Computed values

DFT-r2SCAN run on ScFeNiAl (F-43m) finished: unscreened free-carrier plasma energy ħω_p = 1.93 eV, lowest plasmon energy = 15.33 eV, Q_LSP (−ε′/ε″) at 633 nm = 0.21, solar absorptivity of the opaque material = 43 %, luminous transmittance of a 10 nm thick film = 33 %, average interband contribution to Im(ε) in the 800–2500 nm range = 45
DFT-r2SCAN run on NbRu6Ga5 (Cmmm, No. 65) finished: unscreened free-carrier plasma energy ħω_p = 4.40 eV, minimum Drude plasma frequency over polarization directions = 3.93 eV, lowest plasmon energy = 21.16 eV, solar absorptivity of the opaque material = 47 %, luminous transmittance of a 10 nm thick film = 25 %, energy width ΔE of the hyperbolic window = 0.00 eV